{"formula": "Ag2PdF4", "sg": "P21/c", "xc": "HSE06", "computed E_g^dir [eV]": 2.870}
{"formula": "MnCo2Sn", "sg": "Fm-3m, #225", "case": "Ni dopant on a Co site, 1/16 substitution", "xc": "optPBE-vdW", "remark": "doubtful: the average over energy may be far from the value at the Fermi level itself, and can even change the other way", "spin polarization around the Fermi energy [%]": 34.37}
{"formula": "Sr2IrCuO6", "sg": "I4/m, #87", "case": "Cd dopant on a Cu site, 1/5 substitution", "xc": "HSE06", "remark": "not the ground state; doubtful: it includes the strain energy of another functional's geometry", "substitutional energy [eV]": -0.59}
{"formula": "In2AlN2As", "sg": "Imm2, #44", "case": "Ge dopant on an In site, 1/10 substitution", "xc": "PBEsol", "substitutional energy [eV]": 0.73}